Computed values

r²SCAN+rVV10 run on fluorinated β-phase Ga2O3(010) with 11.6 F per square nanometre, top Ga atom (originally bonded to 3 F and 2 O) carrying 1 NH3, 1.37 nm² supercell (remark: the surface is metastable, as it has a lower form) finished: net Bader charge on the Ga atom = 2.03 e, net Bader charge of all ligands = 0.23 e, Δz(Ga), outward positive = 0.13 Å, shortest gallium–surface bond length = 1.85 Å, number of remaining Ga–surface bonds = 4